Calculated properties

Calculations on Mg4Ir2SnSi (magnesium iridium tin silicide) (space group P-6m2, No. 187) with DFT (r2SCAN) yield an E_form of -0.5 eV per atom.
With r2SCAN+rVV10, we obtain for C18H21O6P (space group P1) a B/G of 2.15, a longitudinal wave speed c_L of 3.68 km s⁻¹, a transverse sound velocity of 1.97 km s⁻¹, a Debye velocity of 2.20 km s⁻¹, a Debye temperature T_D of 312 K and a minimum phonon thermal conductivity of 0.96 W/(m·K).